[r²SCAN+rVV10] hydroxyl-covered (0001) face of alpha-Al₂O₃ bearing 15.3 bridged OH groups per square nanometre, N atom (in a molecule with no bond to the surface; bonded to C and Mo; one of 2 alike) of intact adsorbed Mo(NtBu)2(NMe2)2, areal coverage of 0.73 per square nanometer: bond length N-C = 1.44 Å, bond length N-Mo = 1.76 Å, height above the adsorbate-free surface's top heavy atom = 4.2 Å